First-principles data

| Crystal | Theory | Remark | Result |
|---|---|---|---|
| single Cu adatom on a single pseudomorphic layer of Au on W(110) | RPBE | not checked against measurements; the added element's arrangement is assumed | hopping diffusion barrier in the easiest direction 0.263 eV; barrier for exchange with a surface atom 0.399 eV |
| a single Cu adatom on Cu(111) with Pt in a quarter of its top layer | RPBE | not checked against measurements; the added element's arrangement is assumed | hopping diffusion barrier in the easiest direction 0.154 eV |